rhombohedral Au4In2Sb (10-11) in R-3m, slab thickness = 9.3 Å by OFR2 (remark: doubtful: the cells may differ in a second way, such as a distortion that only some of them made, so their differences needn't come from the stated change) → work function 4.5 eV
Pb3SnSe4, (110)-oriented film, parent-cubic {100} orientation, thickness of about 12 Å, with replacement of the outermost tin by germanium by r²SCAN → ionization energy 4.5 eV